Simulation summary

Calculations on a pair made of a zirconium substitutional on aluminum and a calcium substitutional on aluminum in wurtzite AlN (P63mc, #186) (charge +1, spin 1/2, about C1 symmetry, nucleus: N with 4 Al at 1.85 to 1.90 Å, 2.76 Å from the atom with the most spin) with r2SCAN on HSE06 geometries (remark: in a test radical the isotropic part was over 25% off the all-electron value) yield a ¹⁴N isotropic hyperfine coupling constant of 5.58 MHz and a ¹⁴N dipolar HFCC A_dip (A∥ = A_iso + 2A_dip) of 4.15 MHz.